MgH2OCl2 (space group Pnma), (100) surface, 8.8 Å film by DFT-HSE06 => calculated band gap 6.16 eV
nickel tantalum oxide (NiTaO4) (space group I4_1md), (110) facet, slab thickness = 7.0 Å by PBEsol+DMFT => calculated band gap 0.00 eV
AgSnSb (space group F-43m) by HISS (remark: doubtful: so small a gap may close between the k-points) => calculated band gap 0.07 eV
ordered In0.8Al0.2P0.4Sb0.6 (100) (space group C2), slab thickness = 14.6 Å by DFT-HSE06 => calculated band gap 1.34 eV